DFT results

- non-crystalline 77.3TiO₂·14.7Ta₂O₅·8La₂O₃: DFT (r2SCAN) (remark: a learned potential made the glass) dielectric constant κ (static) 29.8
- non-crystalline 27.8Al₂O₃·49.6ZrO₂·14.3La₂O₃·8.3Sc₂O₃: r2SCAN with HSE06's shift (remark: a learned potential made the glass) calculated Tauc gap 5.45 eV, refractive index at 633 nm 1.978
- amorphous Al40Ta37Zr18Si5 oxide: r2SCAN+rVV10 (remark: a learned potential made the glass) density (d) 5.668 g/cc, E-modulus 115 GPa, mean cation coordination number 5.33, mean bond length 1.938 Å, energy of formation from the elements -3.19 eV per atom
- non-crystalline 39.9In₂O₃·36.4ZnO·15.4SnO₂·8.4WO₃: DFT (r2SCAN) (remark: a learned potential made the glass) dielectric constant κ (static) 15.8
- non-crystalline Ge₄₂Se₂₈S₃₀: r2SCAN with HSE06's shift (remark: a learned potential made the glass; this method failed a lab check: Tauc gap, between like materials) calculated Tauc gap 1.53 eV
- non-crystalline 69.5ZrO₂·15.8SiO₂·5.3Al₂O₃·9.5TiO₂: r2SCAN+rVV10 (remark: a learned potential made the glass) density (d) 4.672 g/cc, E-modulus 119 GPa, mean cation coordination number 5.86, mean bond length 2.040 Å, energy of formation from the elements -3.47 eV per atom
- amorphous Co82Hf18: DFT (r2SCAN) (remark: a learned potential made the glass) density (d) 10.61 g/cc, average coordination number 12.5, mean bond length 2.621 Å, energy of formation from the elements -0.0542 eV per atom
- amorphous Si84Sr16 oxynitride with 23% N: DFT (r2SCAN) (remark: a learned potential made the glass) form. energy -2.49 eV per atom
- non-crystalline 52HfO₂·32.4TiO₂·15.6La₂O₃: r2SCAN with HSE06's shift (remark: a learned potential made the glass) calculated Tauc gap 4.51 eV, refractive index at 633 nm 2.131
- non-crystalline 82.2SiO₂·11.1Na₂O·6.7BaO: DFT (r2SCAN) (remark: a learned potential made the glass) dielectric constant κ (static) 5.46
- non-crystalline 26.6In₂O₃·31.6ZnO·25.3SnO₂·16.5ZrO₂: r2SCAN with HSE06's shift (remark: a learned potential made the glass) refractive index at 633 nm 2.078
- amorphous Zn33Ga30In23Al14 oxide: r2SCAN with HSE06's shift (remark: a learned potential made the glass) refractive index at 633 nm 1.933
- non-crystalline 53.2ZnO·40.4SnO₂·6.4Ga₂O₃: r2SCAN+rVV10 (remark: a learned potential made the glass) density (d) 6.101 g/cc, E-modulus 117 GPa, mean cation coordination number 5.05, mean bond length 2.025 Å, energy of formation from the elements -1.72 eV per atom
- non-crystalline 58.7Al₂O₃·24.8P₂O₅·16.5SiO₂: r2SCAN with HSE06's shift (remark: a learned potential made the glass) calculated Tauc gap 6.53 eV, refractive index at 633 nm 1.563
- non-crystalline 29Ta₂O₅·37.4TiO₂·33.5ZrO₂: r2SCAN+rVV10 (remark: a learned potential made the glass) density (d) 6.271 g/cc, E-modulus 110 GPa, mean cation coordination number 5.90, mean bond length 2.011 Å, energy of formation from the elements -3.25 eV per atom
- non-crystalline 34.2Nb₂O₅·65.8SiO₂: r2SCAN with HSE06's shift (remark: a learned potential made the glass) calculated Tauc gap 4.56 eV, refractive index at 633 nm 1.773